Computed values

(0001)-oriented AlN with three-quarters of a monolayer of fluorine atoms, referenced to the topmost aluminum layer, O atom (bonded to H and C, and to Al of the surface; donating an H bond to F) of intact adsorbed EtOH, coverage = 1.00/nm2 | r2SCAN+rVV10 (remark: the slab has an unscreened polarization field; a bond of the surface opens) | bond length O-H: 0.99 Å | bond length O-C: 1.48 Å | bond length O-Al (to the surface): 1.84 Å | hydrogen-bond length from H to its acceptor (donated to F): 1.66 Å | height above the adsorbate-free surface's top heavy atom: 0.1 Å